DFT results

| Compound | System | Method | Result |
|---|---|---|---|
| the first transition state in the aqueous cleavage of the Al-Sb bond of Al(OH)2(H2O)-SbH2 (a cluster model of AlSb) by HF | 3 further explicit waters, etchant at 1 mol/L, a path on which the metal first binds the new group; at this point: Al-F forms and H transfer | B3LYP-D4/C-PCM | internuclear distance of the scissile Al–Sb bond to the leaving group 2.688 Å; modulus of the imaginary frequency ωi 59 cm-1; r(Al–F, forming) 2.450 Å; forming bond–leaving group bond angle 85 ° |
| transition state in the aqueous oxidation of the Al-Sb bond of Al(OH)2(H2O)-SbH2 (a cluster model of AlSb) by Br2 | 3 further explicit waters, etchant at 1 mol/L, one-step oxidation; at this point: Sb-Br forms, Al-Sb breaks and Br-Br breaks | B3LYP-D4/C-PCM | internuclear distance of the scissile Al–Sb bond to the leaving group 3.502 Å; modulus of the imaginary frequency ωi 100 cm-1 |
| the second transition state in the aqueous cleavage of the Al-Sb bond of Al(OH)2(H2O)-SbH2 (a cluster model of AlSb) by H3PO4 | 3 further explicit waters, etchant at 1 mol/L, a path on which the metal first binds the new group; at this point: Al-Sb breaks | B3LYP-D4/C-PCM | internuclear distance of the scissile Al–Sb bond to the leaving group 3.523 Å; modulus of the imaginary frequency ωi 84 cm-1 |